Q: What does transition-state theory on r²SCAN+rVV10 give for the reaction O-H* + BuCHCH2 → O-(BuCHCH2·H)* (BuCHCH2 = 1-hexene) on SiOCH model surface of methylated a-SiO2 (2.8 Si-CH3/nm², 1.4 OH/nm²) (1.45 nm² cell, gas at 10 Pa) (remark: this method missed its lab check on sticking probabilities; one patch of a glass that a learned potential made; the slab may have a lower form)?
A: The log10 of the net turnover frequency in s⁻¹ at 150 °C, neglecting competing reactions is -15.2, the log10 of the net turnover frequency in s⁻¹ at 250 °C, neglecting competing reactions is -12.5, the log10 of the net turnover frequency in s⁻¹ at 350 °C, neglecting competing reactions is -10.7 and the log10 of the net turnover frequency in s⁻¹ at 450 °C, neglecting competing reactions is -9.4.

Q: What does transition-state theory on rev-vdW-DF2//r²SCAN+rVV10 give for the reaction [C7H5O]* + Hf(NMe2)4 → NMe2* + [C7H5O]Hf(NMe2)3* (Hf(NMe2)4 = tetrakis(dimethylamido)hafnium) at a full inhibitor layer of benzaldehyde (bound by benzaldehyde → C7H5O* + ½ H2; 2.0 per nm²) on bare W(110) surface (1.48 nm² cell, gas at 10 Pa) (remark: not checked against measurements; an unconfirmed saddle; the product can fall back, so it assumes a further step that takes 1 s; with estimated vibrations)?
A: The log10 of the net turnover frequency in s⁻¹ at 150 °C, neglecting competing reactions is -9.1, the log10 of the net turnover frequency in s⁻¹ at 250 °C, neglecting competing reactions is -9.9 and the log10 of the net turnover frequency in s⁻¹ at 350 °C, neglecting competing reactions is -11.4.

Task: estimate the transition-state theory on r²SCAN+rVV10 result for the reaction N-H* + HfCl4 → N-HfCl3* + HCl at a full inhibitor layer of 2,2,6,6-tetramethyl-3,5-heptanedione (enol) (bound by Hthd + NH2* → C11H19O2* + NH3; 1.7 per nm²) on a-Si3N4 with an areal density of 4.3 per nm² for NH2 and 4.3 per nm² for NH (1.16 nm² cell, gas at 10 Pa) (remark: not checked against measurements; a higher saddle may lie on the way; its edge-sharing tetrahedra may be unusually reactive; one patch of a glass that a learned potential made; the slab has a lower form; with estimated vibrations).
Answer: log10 of the net turnover frequency in s⁻¹ at 150 °C, neglecting competing reactions -28.2, log10 of the net turnover frequency in s⁻¹ at 250 °C, neglecting competing reactions -23.2 and log10 of the net turnover frequency in s⁻¹ at 350 °C, neglecting competing reactions -19.7

Task: estimate the transition-state theory on ωB97M-V//r²SCAN+rVV10 result for the reaction O-H* + Mo(MeCp)(CO)2(NO) → O-Mo(CO)2(NO)* + MeCpH (Mo(MeCp)(CO)2(NO) = dicarbonyl(methylcyclopentadienyl)(nitrosyl)molybdenum) on OH-terminated amorphous Al2O3 (7.2 OH nm⁻²) (1.11 nm² cell, gas at 10 Pa) (remark: r2SCAN+rVV10 missed its lab check on sticking probabilities; a higher saddle may lie on the way; crowded by its periodic images; one patch of a glass that a learned potential made; the slab has a lower form; with estimated vibrations).
Answer: log10 of the net turnover frequency in s⁻¹ at 150 °C, neglecting competing reactions -10.0, log10 of the net turnover frequency in s⁻¹ at 250 °C, neglecting competing reactions -8.0, log10 of the net turnover frequency in s⁻¹ at 350 °C, neglecting competing reactions -7.0 and log10 of the net turnover frequency in s⁻¹ at 450 °C, neglecting competing reactions -6.3

Q: What does transition-state theory on r²SCAN+rVV10 give for the reaction Ru(EtCp)2 → C14H17Ru* + H* (by C-H scission; Ru(EtCp)2 = bis(ethylcyclopentadienyl)ruthenium) at a full inhibitor layer of thiophene (bound by thiophene → C4H4S*; 2.5 per nm²), less one molecule per cell, on bare Ru(0001) surface (1.57 nm² cell, gas at 10 Pa) (remark: not checked against measurements; an unconfirmed saddle; assumes that the H is carried off; with estimated vibrations)?
A: The log10 of the net turnover frequency in s⁻¹ at 150 °C, neglecting competing reactions is 4.2, the log10 of the net turnover frequency in s⁻¹ at 250 °C, neglecting competing reactions is 4.1 and the log10 of the net turnover frequency in s⁻¹ at 350 °C, neglecting competing reactions is 3.8.

Q: What does transition-state theory on r²SCAN+rVV10 give for the reaction BuPO3H2 → PC4H10O3* + H* (BuPO3H2 = butylphosphonic acid) on OH-terminated amorphous HfO2 (6.7 OH nm⁻²) (1.19 nm² cell, gas at 10 Pa) (remark: this method missed its lab check on sticking probabilities; no saddle was found; one patch of a glass that a learned potential made; the product can fall back, so it assumes a further step that takes 1 s)?
A: The log10 of the net turnover frequency in s⁻¹ at 150 °C, neglecting competing reactions is 4.3, the log10 of the net turnover frequency in s⁻¹ at 250 °C, neglecting competing reactions is 4.3, the log10 of the net turnover frequency in s⁻¹ at 350 °C, neglecting competing reactions is 1.7 and the log10 of the net turnover frequency in s⁻¹ at 450 °C, neglecting competing reactions is -1.0.